Simulation summary

rhombohedral In3GaAsSb3 [R3m], -0.8% biaxial strain in the (10-10) plane by PBEsol => strain energy 1.114 meV per atom, average in-plane normal stress (+ tensile, − compressive) -0.699 GPa
rhombohedral Rb2KAg3Sb2 [R-3m], +1% biaxial strain in the (10-10) plane by PET-OMat-S (machine-learned potential) => strain energy 0.408 meV per atom, average in-plane normal stress (+ tensile, − compressive) 0.193 GPa
tetragonal UFe2Ge2 [I4/mmm], +2% uniaxial strain along [001] by SevenNet-0 (machine-learned potential) => strain energy 2.015 meV per atom, uniaxial stress (+ tensile, − compressive) 2.017 GPa
Zr2Zn3Al3 [Pmmm], -0.75% biaxial strain in the (100) plane by PET-MAD-S 1.6 (machine-learned potential) => strain energy 1.048 meV per atom, average in-plane normal stress (+ tensile, − compressive) -1.358 GPa
YScO4 [Cm], +0.5% biaxial strain in the (001) plane by r2SCAN => strain energy 0.389 meV per atom, average in-plane normal stress (+ tensile, − compressive) 1.328 GPa
rhombohedral In5Al3P4Sb4 [R3m], +1.6% biaxial strain in the (0001) plane by r2SCAN => strain energy 5.320 meV per atom, average in-plane normal stress (+ tensile, − compressive) 1.849 GPa
tetragonal Ag2CuInS4 [I-42m], +1.6% biaxial strain in the (001) plane, other dimensions held by r2SCAN => strain energy 4.435 meV per atom, average in-plane normal stress (+ tensile, − compressive) 1.588 GPa
monoclinic HfNbCoSi2 [C2/m], -1.5% biaxial strain in the (010) plane by PET-OMat-S (machine-learned potential) => strain energy 6.090 meV per atom, average in-plane normal stress (+ tensile, − compressive) -4.396 GPa